crystal & theory & remark & result \\
\hline
metathesis reaction BCl$_3$ + AlH(CH$_3$)$_2$ → BHCl$_2$ + Al(CH$_3$)$_2$Cl in the gas phase & PBE0-D3(BJ)//ωB97X-D3(BJ) & not checked against measurements & ΔH$_{TS}$ (298 K, singlet, step 2 of 2, vs. separated reactants) -114.5 kJ/mol \\
the gas-phase ligand exchange WOCl4 + Al(N(CH3)2)3 → WO(N(CH3)2)Cl3 + Al(N(CH3)2)2Cl & PBE0-D3(BJ)//ωB97X-D3(BJ) & not checked against measurements & ΔH$_{TS}$ (298 K, singlet, step 2 of 2, vs. separated reactants) -105.1 kJ/mol \\
the gas-phase ligand exchange IrCp(CO)2 + Al(CH3)3 → Ir(CH3)(CO)2 + Al(CH3)2Cp & PW6B95-D3(BJ)//ωB97X-D3(BJ) & not checked against measurements; one step's saddle wasn't found in DFT & ΔH$_{TS}$ (298 K, singlet, step 1 of 2, vs. separated reactants) 92.4 kJ/mol \\
gas-phase ligand-exchange reaction RhCl(PF3)2 + SiH2Cl2 → RhH(PF3)2 + SiHCl3 & r2SCAN-D4//ωB97X-D3(BJ) & not checked against measurements & ΔH$_{TS}$ (298 K, singlet, step 2 of 2, vs. separated reactants) -57.0 kJ/mol \\
the gas-phase oxidative addition RhCp + CH4 → RhH(CH3)Cp & CCSD(T)//ωB97X-D3(BJ) & the same calculation in ωB97M-V missed its lab check on activation energies; DFT didn't confirm the whole path; part of the path wasn't followed, so the barrier may be higher; its basis overbinds saddles with such heavy atoms, so the barrier is probably too low & TS enthalpy at 298 K vs. separated reactants (triplet path, step 2 of 2) 8.6 kJ/mol \\
metathesis reaction MoF$_6$ + TiCl$_4$ → MoClF$_5$ + TiCl$_3$F in the gas phase & PBE0-D3(BJ)//ωB97X-D3(BJ) & not checked against measurements & ΔH$_{TS}$ (298 K, singlet, step 2 of 2, vs. separated reactants) 48.0 kJ/mol \\
oxidative addition reaction Fe(CO)$_4$ + H$_2$ → FeH$_2$(CO)$_4$ in the gas phase & CCSD(T)//ωB97X-D3(BJ) & the same calculation in ωB97M-V missed its lab check on activation energies; its basis overbinds saddles with such heavy atoms, so the barrier is probably too low & ΔH$_{TS}$ (298 K, singlet, step 2 of 2, vs. separated reactants) -87.8 kJ/mol \\
gas-phase ligand exchange Ru(C2H5)Cp(CO)2 + Al(CH3)3 → Ru(CH3)Cp(CO)2 + Al(C2H5)(CH3)2 & ωB97M-V//ωB97X-D3(BJ) & not checked against measurements; a lower saddle may exist & ΔH$_{TS}$ (298 K, singlet, step 1 of 2, vs. separated reactants) 115.4 kJ/mol \\
the gas-phase silylation PtCl2(CO)2 + SiH4 → Pt(SiH3)Cl(CO)2 + HCl & ωB97M-V//ωB97X-D3(BJ) & not checked against measurements & ΔH$_{TS}$ (298 K, singlet, step 1 of 2, vs. separated reactants) 105.0 kJ/mol \\
gas-phase silylation RhCp(CO)2 + SiH4 → Rh(SiH3)(CO)2 + CpH & r2SCAN-D4//ωB97X-D3(BJ) & not checked against measurements; a lower saddle may exist & ΔH$_{TS}$ (298 K, singlet, step 2 of 2, vs. separated reactants) 107.3 kJ/mol \\
oxidative addition reaction Co(CH$_2$CHCH$_2$)(CO)$_2$ + H$_2$ → CoH$_2$(CH$_2$CHCH$_2$)(CO)$_2$ in the gas phase & r2SCAN-D4//ωB97X-D3(BJ) & the same calculation in ωB97M-V missed its lab check on activation energies & ΔH$_{TS}$ (298 K, singlet, step 2 of 2, vs. separated reactants) 11.2 kJ/mol \\
the gas-phase ligand exchange MoOF4 + AlH3 → MoH(O)F3 + AlH2F & ωB97M-V//ωB97X-D3(BJ) & not checked against measurements & ΔH$_{TS}$ (298 K, singlet, step 2 of 2, vs. separated reactants) -120.6 kJ/mol \\